{"formula": "F occupying the oxygen site in a-InGaZnO4", "case": "at an O site originally bonded to Zn at 1.97 Å, Ga at 2.01 Å, In at 2.11 Å, In at 2.54 Å", "xc": "HSE06", "remark": "a learned potential made the glass; not checked against measurements; one site in one model; includes a lasting rearrangement of the glass; a lower form of another sort isn't counted", "trap depth Ec − Et (-/+) [eV]": -0.80}
{"formula": "N_O defect in a-In-Ga-O (In/Ga = 1/1)", "case": "at an O site originally bonded to Ga at 1.83 Å, In at 2.11 Å, In at 2.16 Å", "xc": "HSE06 (relaxed in HSE06)", "remark": "a learned potential made the glass; not checked against measurements, and a related check on crystals missed; the RPA puts such levels lower in energy; one site in one model", "trap depth Ec − Et (-/+) [eV]": 0.82}
{"formula": "N on O's site in amorphous In-Zn oxide (In:Zn = 2:1)", "case": "at an O site originally bonded to In at 2.05 Å, In at 2.11 Å, In at 2.13 Å", "xc": "r²SCAN", "remark": "a learned potential made the glass; not checked against measurements, and a related check on crystals missed; the RPA puts such levels lower in energy; one site in one model", "trap depth Ec − Et (-/+) [eV]": 0.27}
{"formula": "Al on N's site in free-standing monolayer h-BN", "xc": "HSE06", "remark": "the same atoms are lower as another defect; the conduction band edge is a weakly bound state; such values missed their lab check", "donor ionization energy (0/+) [eV]": 4.23, "trap depth Ec − Et (-/0) [eV]": 1.20}